DFT results

HSE06 gives a bismuth substitutional on aluminum in α-aluminum(III) oxide [R-3c, #167] (in its lowest form at each charge) (remark: the supercell may bias an open shell's anisotropy; not checked against measurements) a change in formation energy per unit tensile biaxial strain in the (001) plane for charge state +1 with the Fermi level at the valence band maximum of -364 meV/% and a strain sensitivity of the charged-state formation energy at the VBM, q = +1, uniaxial tensile stress along [100], signed per unit tensile strain of -128 meV/%.
RPBE//r2SCAN+rVV10 predicts that the removal of one surface atom as GeH2(g) on 2×1-reconstructed Si0.5Ge0.5(100) surface, one H on each dimer atom, after it has adsorbed 4.9 HCl per nm² (1.23 nm² cell) (remark: not checked against measurements; a rebuilt layer, which a real surface needn't reach; an upper bound; one random arrangement of the alloy) has an energy of removal at the most favourable site found, using surface ligands where any are needed of 2.42 eV.
r2SCAN+rVV10 predicts that monoclinic P21/c HfO2 with 12.5% cation-site Sm doping and 3.12% of O sites vacant for charge compensation (stress-free, one quasi-random Hf28Sm4O62 cell) (remark: not checked against measurements; 4f levels left out) has a theoretical energy band gap (counting any defect levels) of 4.22 eV.
r²SCAN gives an O atom (bonded to 1 In and 3 Zn; 3.45 Å from the defect) at interstitial H (charge +1; as a hydroxyl; nearest metals Zn at 2.4 Å, Zn at 2.5 Å, Zn at 2.6 Å, Zn at 2.6 Å and Zn at 2.7 Å) in amorphous In-Zn oxide (In:Zn = 1:5) (remark: such values missed their lab check; a learned potential made the glass; includes a lasting rearrangement of the glass) a ¹⁷O NMR quadrupolar coupling parameter C_Q of 2.09 MHz and a ηQ of 0.81.
transition-state theory on ωB97M(2)//PBE0-D3(BJ) predicts that the gas-phase reaction Bi(OEt)3 → Bi(OH)(OEt)2 + C2H4 (remark: not checked against measurements) has a log10 of the high-pressure-limit rate constant in s⁻¹ at 200 °C of -14.5, a log10 of the high-pressure-limit rate constant in s⁻¹ at 300 °C of -9.5 and a log10 of the high-pressure-limit rate constant in s⁻¹ at 400 °C of -6.1.
transition-state theory on optB88-vdW//r2SCAN+rVV10 gives the reaction AlMe2(OiPr) → AlC4H10O* + CH3* (AlMe2(OiPr) = isopropoxodimethylaluminium) at a full inhibitor layer of butanethiol (bound by BuSH → C4H9* + S* + ½ H2; 2.7 per nm²) on pristine W(110) (1.48 nm² cell, gas at 10 Pa) (remark: not checked against measurements; from a constrained structure, not a true saddle; the inhibitors move aside, over an unknown barrier; the product can fall back, so it assumes a further step that takes 1 s; the top may be a constrained point on the way into the layer; with estimated vibrations) a log10 of the site-normalized net reaction rate in s⁻¹ at 150 °C, with competing channels neglected of 0.8, a log10 of the site-normalized net reaction rate in s⁻¹ at 250 °C, with competing channels neglected of -0.6 and a log10 of the site-normalized net reaction rate in s⁻¹ at 350 °C, with competing channels neglected of -3.0.
r2SCAN+rVV10 gives a single Cu atom adsorbed on a pseudomorphic Co single layer on Cu(111) (remark: not checked against measurements; the added element's arrangement is assumed) a hopping barrier along the easiest diffusion direction of 0.044 eV.
r2SCAN+rVV10 + spin-orbit coupling gives the Cl_S defect in freestanding single-layer 2H-MoS2 at −2% biaxial strain (remark: such values missed their lab check) a (+/0) CTL above the VBM of 1.14 eV, a (+/0) CTL below the CBM of 0.78 eV, a vacuum-referenced (+1/0) charge transition level of -4.89 eV, a (0/-) CTL above the VBM of 2.06 eV, a (0/-) CTL below the CBM of -0.13 eV and a vacuum-referenced (0/-1) charge transition level of -3.97 eV.